Calculated properties

Crystal, Symmetry, Functional, Remark, Largest site-resolved magnetic moment [μ_B], Magnetisation μ0M [T], Magnitude of the spin polarisation P at the Fermi energy [%], Energetic preference for ferromagnetism over the lowest-lying alternative ordering [meV per magnetic atom]
BaCe2EuO6, Pmc2_1, r2SCAN, the magnetic order is undecided, 6.49, 0.50, 100, 0.0